First-principles data

Within PBEsol + non-self-consistent spin-orbit coupling on rescaled r²SCAN geometries, a self-supporting film (orientation (001), thickness 0.63 nm) of IrSi (space group Pnma, No. 62) ([100] transport at 300 K, 8 atomic layers, two Si-terminated surfaces with an as-cut outer Si–Ir interlayer distance of 0.89 Å) (remark: not checked against measurements; very sensitive to the Fermi level) is found to have a width-normalised ballistic conductance for a chemical potential shift of -0.2 eV of 3.06 G₀/nm, a width-normalised ballistic conductance for a chemical potential shift of -0.1 eV of 2.77 G₀/nm, a width-normalised ballistic conductance for a chemical potential shift of +0.1 eV of 1.63 G₀/nm and a width-normalised ballistic conductance for a chemical potential shift of +0.2 eV of 1.48 G₀/nm. the gas-phase dissociative electron attachment e⁻ + CuCp(CNMe) → Cu(CNMe)⁻ (as loosely held pieces) + Cp (CNMe: methyl isocyanide) was studied in ωB97M-V//ωB97X-D3(BJ) (remark: not checked against measurements), where its reaction threshold energy from thermochemistry at 0 K equals 2.84 eV. Within r²SCAN+rVV10, the reaction O-AlMe2* + H → O-AlMe* + CH4 (ligand's removal by a hydrogen atom; following O-H* + AlMe3 → O-AlMe2* + CH4; the grafted Al is bonded to one O and one OH of the surface) on α-cristobalite SiO2(101) surface with a single-silanol density of 4.9 nm⁻² (surface cell area 1.63 nm²) (remark: not checked against measurements) is found to have an activation energy from the adsorbed state of 0.65 eV, an apparent barrier referenced to separated reactants of 0.56 eV, a reverse barrier height with respect to the products in their adsorbed state of 1.73 eV and a ΔE‡_overall, largest rise from any state to a subsequent one, desorption step included of 0.65 eV. The reaction MoO2Cl2 → MoOCl2* + O* (dissociative adsorption) on uncovered W(110) surface (surface cell area 1.13 nm²) was studied in rev-vdW-DF2//r²SCAN+rVV10 (remark: not checked against measurements), where its ΔE_rxn from the separated reactants to the product equals -4.81 eV. Within HSE, Hf-substituted wurtzite GaN (cation-site fraction 6.25%) with compensating cation vacancies (cation-site fraction 2.08%) (zero external stress, random alloy modelled by one Ga44Hf3N48 SQS) (remark: not checked against measurements) is found to have a √(C33^D/ρ) of 7.50 km/s. the gallium–antimony neutral-atom pair in isolation (lowest electronic state found, relative to the separated-atom limit) was studied in scalar-relativistic ωB97M-V (remark: not checked against measurements), where its interaction energy ΔE_int at 0.3 Å equals 9606.6 eV, its interaction energy ΔE_int at 0.35 Å equals 6461.0 eV, its interaction energy ΔE_int at 0.4 Å equals 4555.8 eV, its interaction energy ΔE_int at 0.45 Å equals 3232.1 eV, its interaction energy ΔE_int at 0.5 Å equals 2303.5 eV and its interaction energy ΔE_int at 0.6 Å equals 1264.2 eV. the gas-phase dissociative ionization e⁻ + AuMe(N2) → AuMe⁺ + N2 + 2 e⁻ was studied in r²SCAN-D4//ωB97X-D3(BJ) (remark: not checked against measurements), where its reaction threshold energy from thermochemistry at 0 K equals 10.21 eV. the gas-phase dissociative electron attachment e⁻ + TiOI → TiO⁻ + I was studied in CCSD(T)//ωB97X-D3(BJ) (remark: not checked against measurements; some of this molecule's thresholds have a large triples correction), where its reaction threshold energy from thermochemistry at 0 K equals 1.95 eV. Within r²SCAN on r²SCAN+rVV10 geometries, an N atom (bonded to 2 C and Si, and to Ta of the surface) of intact adsorbed SiMe3(NMe2) on bare, distorted (100) surface of cubic TaN (adsorbed at an areal density of 0.65/nm²) (remark: the thin slab distorts; the surface is metastable, as it has a lower form; at best metastable, as a reacted form is lower; the hole is probably overscreened in this small cell) is found to have a Bader charge of N with the core hole (hole charge included) of -1.29 e and a number of electrons gained by the adsorbate on core-hole formation from Bader analysis, which overestimates the charge transfer of 0.38. one Cl atom replacing one O atom in amorphous In-Zn oxide (In:Zn atomic ratio 1:2) (n-type limit (EF at the CBM), references ½Cl2 and ½O2) was studied in HSE (remark: a learned potential made the glass; not checked against measurements; some of its traps are shallow in r2SCAN, and may ionise in a larger cell), where its formation energy standard deviation among defect sites, charge -1 equals 0.93 eV. Within rev-vdW-DF2//r²SCAN+rVV10, benzotriazole adsorbed on bare Mo(110) (1.12 nm² cell) (remark: this method missed its lab check on desorption) is found to have a molecular adsorption energy, E(surface + molecule) − E(surface) − E(molecule) of -3.72 eV. Within RPBE on r²SCAN+rVV10 geometries, V adatom on free-standing graphene with a divacancy having 4 edge C atoms substituted by O (remark: the same calculation in r2SCAN+rVV10 missed its lab check) is found to have a binding energy at the most stable site, relative to the free atom (positive = bound) of 2.57 eV, an energy at the top of the pass-through barrier, relative to the atom far from the sheet of -0.72 eV, an energy relative to an adatom on the pristine sheet at its deepest site of -1.92 eV and a ΔETS for passing through the sheet (ref. adatom on pristine sheet) of -0.06 eV. an isolated pair of neutral Zn and Cs atoms (lowest electronic state found, classical scattering by the repulsive part of the potential, by centre-of-mass energy) was studied in scalar-relativistic LDA (remark: not checked against measurements), where its momentum-transport cross section for collisions at 100 eV equals 4.63 Å², its momentum-transport cross section for collisions at 300 eV equals 2.89 Å², its momentum-transport cross section for collisions at 1000 eV equals 1.63 Å² and its momentum-transport cross section for collisions at 3000 eV equals 0.857 Å². Within ωB97M-V//ωB97X-D3(BJ), the gas-phase dissociation AlCl(NiPr2)⁺ → AlCl + NiPr2⁺ (rearranged) (remark: not checked against measurements) is found to have a fragmentation energy at 0 K of 0.67 eV. the electron-induced breakup of a free CH2CHO molecule into structurally rearranged CHCHO⁺, a neutral hydrogen atom and 2 outgoing electrons (parent molecule: vinoxy radical) was studied in PBE0-D3(BJ)//ωB97X-D3(BJ) (remark: not checked against measurements), where its reaction threshold energy from thermochemistry at 0 K equals 11.08 eV. neutral aqueous hydrolysis of Si(OSiH3)2(OCH3)–OSiH3 (a cluster mimicking SiO2) at the Si–O bond (associative pathway in pure water, 3 extra explicit H2O) was studied in LC-ωPBE-D3(BJ)/SMD//B3LYP-D4 (remark: this method missed its lab check), where its Gibbs free energy barrier at 25 °C (largest rise from the reactants or any preceding minimum) equals 84.5 kJ/mol and its decadic logarithm of the Eyring–Polanyi rate per bond in s⁻¹ at 25 °C in neat water equals -2.0. A (111)-oriented surface of Mo3Al (space group Pm-3n, No. 223) (outer planes as cut: Al/Mo3/Al/Mo3 at depths of 0.0/0.7/1.4/2.1 Å) was studied in r²SCAN+rVV10//rev-vdW-DF2 (remark: not checked against measurements), where its surface energy (at mid-range chemical potentials) equals 3.45 J m-2. Within HSE, As at an interstitial site (As(i)) in ordered In0.125Al0.875N (space group Cm, No. 8) (alloy with ordered site occupancies) (remark: a lower state may be missing; this method missed its lab check) is found to have a lowest stable charge state q of -1 e. Within HSE, a Mo dopant on a Ga site (MoGa) in hexagonal GaN (most stable geometry for each charge state) (remark: not checked against measurements) is found to have a relaxation volume of the defect with charge +3, electron chemical potential at the VBM of 8.0 Å³, a charge-state +3 relaxation volume, Fermi level pinned to the conduction band edge of 26.3 Å³, a strain derivative of the defect formation energy, dE_f/dε, for biaxial tension in the (001) plane, q = +3, EF at the VBM of -248 meV/% and a first derivative of the defect formation energy with respect to tensile strain, [100] uniaxial stress, q = +3, Fermi level pinned at the top of the valence band of -84 meV/%. Within HSE06 on r²SCAN geometries, an In atom (neighbours O at 2.06, 2.10, 2.12, 2.27, 2.32 and 2.58 Å; nearest metal Zn at 2.97 Å; 3.65 Å from the defect) at interstitial H (charge 0; as H on metal; nearest metals Zn at 1.8 Å, Zn at 1.8 Å, Ga at 2.5 Å, Zn at 2.9 Å and Zn at 3.0 Å) in amorphous In-Ga-Zn oxide (In:Ga:Zn = 1:1:2) (remark: a learned potential made the glass; the structure isn't a minimum in HSE06; this method's Ga and In couplings were 30 to 70% too small in two measured radicals; the isotropic part lacks core polarization; this form is never the stable one in HSE06) is found to have a ¹¹⁵In Fermi contact hyperfine coupling of -13.7 MHz, a ¹¹⁵In HFCC (smallest-magnitude principal component) of -13.2 MHz, an intermediate-magnitude principal value of the ¹¹⁵In hyperfine tensor of -13.7 MHz and a largest-magnitude principal value of the ¹¹⁵In hyperfine tensor of -14.1 MHz. Within r²SCAN, an In atom (bonded to 4 O; 2.70 Å from the defect) at interstitial H (charge -1; as a hydroxyl; nearest metals Zn at 2.3 Å, Zn at 2.4 Å, In at 2.7 Å, In at 2.7 Å and In at 3.1 Å) in amorphous In-Ga-Zn oxide (In:Ga:Zn = 5:1:6) (remark: not checked against measurements; a learned potential made the glass; metals trap two of the electrons, and in HSE06 such forms are almost never as stable as charge +1; includes a lasting rearrangement of the glass; without the cell's charged background, about 0.2 eV higher per unit of positive charge; with the core hole its sign may differ) is found to have an In 1s XPS binding energy shift (initial-state approximation) referenced to the mean of all In sites in the defect-free film of -0.06 eV and an initial-state In 1s core-level binding energy shift relative to the same atom in the defect-free structure of -0.10 eV. Within a mean-field microkinetic model on optB88-vdW//rev-vdW-DF2 (worse than guessing on published processes), thermal ALD of CoAl on Al/Co-terminated CoAl(110) from Co(iPr-dad)2, then Al(N(CH3)2)3, then H2 (doses: 10 Pa for 2 s then 100 Pa for 10 s then 100 Pa for 10 s, with 5 s purges, iPr-dad: 1,4-diisopropyl-1,4-diazabutadiene) (remark: this model missed its lab check; the model has no sink for the precursor's carbon, so any that stays limits growth; self-limited growth, off the film's composition, with solid AlN favoured) is found to have a net growth per cycle (GPC) of Al at 300 °C of 3.5 atoms/nm² and a net growth per cycle (GPC) of Co at 300 °C of 0.19 atoms/nm². the copper–selenium neutral-atom pair in isolation (most stable electronic state found within the spin-unrestricted approach) was studied in scalar-relativistic r²SCAN, where its twice the total spin projection (2S_z) at 0.25 Å equals 1, its twice the total spin projection (2S_z) at 0.3 Å equals 1, its twice the total spin projection (2S_z) at 0.35 Å equals 1, its twice the total spin projection (2S_z) at 0.4 Å equals 1, its twice the total spin projection (2S_z) at 0.45 Å equals 5 and its twice the total spin projection (2S_z) at 0.5 Å equals 1. Within HSE06 on r²SCAN geometries, an O atom (bonded to 3 In and 1 Zn; 3.65 Å from the defect) at interstitial H (charge +1; as a hydroxyl; nearest metals In at 2.6 Å, In at 2.7 Å, Zn at 2.9 Å, In at 2.9 Å and In at 3.1 Å) in In-Ga-Zn oxide (amorphous, 3:1:1 metal atomic ratio) (remark: such values missed their lab check; a learned potential made the glass) is found to have an oxygen-17 quadrupolar coupling C_Q of -3.12 MHz.